First-principles data

Crystal  Symmetry  lab value  Method  Result
Rb4Ag2PbBi  Amm2  -  r2SCAN+rVV10  calculated density 5.20 g/cm3; formation energy with respect to competing phases 102 meV/atom; E_coh per atom 2.14 eV/atom; DOS at the Fermi level 0.06 per eV per atom
PrB6  Pm-3m  density 4.84 g/cm³ (X-ray density)  r2SCAN  calculated density 4.82 g/cm3; formation energy with respect to competing phases -117 meV/atom; DOS at the Fermi level 0.11 per eV per atom
LiGe  I41/amd  LiGe (I41/a): density 3.75 g/cm³  r2SCAN  calculated density 4.17 g/cm3; formation energy with respect to competing phases 114 meV/atom; E_coh per atom 2.92 eV/atom; DOS at the Fermi level 0.26 per eV per atom
Ti3WRu4  Im-3m  -  r2SCAN  calculated density 10.46 g/cm3; E_coh per atom 6.44 eV/atom; DOS at the Fermi level 0.876 per eV per atom
Zn2TiON2  Cmc21  -  r2SCAN  calculated density 5.09 g/cm3; formation energy with respect to competing phases 18 meV/atom; E_coh per atom 4.58 eV/atom
NaCaYSe3  Imm2  -  r2SCAN+rVV10  calculated density 4.29 g/cm3; formation energy with respect to competing phases 18 meV/atom; E_coh per atom 4.72 eV/atom
monoclinic gallium telluride  C2/m  density 5.44 g/cm³ (monoclinic)  r2SCAN+rVV10  calculated density 5.38 g/cm3; formation energy with respect to competing phases -87 meV/atom; E_coh per atom 3.18 eV/atom
BaAgH  Cmcm  -  r2SCAN+rVV10  calculated density 5.68 g/cm3; formation energy with respect to competing phases 84 meV/atom; E_coh per atom 2.95 eV/atom; DOS at the Fermi level 0.26 per eV per atom
ScRh6Ir  Fm-3m  -  r2SCAN  calculated density 12.51 g/cm3; formation energy with respect to competing phases -21 meV/atom; E_coh per atom 5.86 eV/atom; DOS at the Fermi level 0.78 per eV per atom
strontium fluoroiodide  P63/mmc  -  r2SCAN  calculated density 4.92 g/cm3; formation energy with respect to competing phases 72 meV/atom; E_coh per atom 4.38 eV/atom
NaIrPbH6  P3m1  -  r2SCAN  calculated density 6.71 g/cm3; formation energy with respect to competing phases 48 meV/atom; E_coh per atom 2.95 eV/atom
Co3Cu2Be2Al2  I4/mmm  -  PBEsol  calculated density 6.75 g/cm3; DOS at the Fermi level 0.19 per eV per atom
RbNaNb2O6  Amm2  -  r2SCAN  calculated density 4.93 g/cm3; formation energy with respect to competing phases 30 meV/atom; E_coh per atom 5.88 eV/atom
Li2MnBr4  Cmmm  -  r2SCAN+U  calculated density 3.85 g/cm3; formation energy with respect to competing phases 3 meV/atom
Cs2KAlCl6  Fm-3m  -  r2SCAN+rVV10  calculated density 3.09 g/cm3; formation energy with respect to competing phases -3 meV/atom; E_coh per atom 3.62 eV/atom
BaAuGe  Fmm2  -  r2SCAN  calculated density 7.99 g/cm3; formation energy with respect to competing phases 15 meV/atom; E_coh per atom 3.86 eV/atom; DOS at the Fermi level 0.39 per eV per atom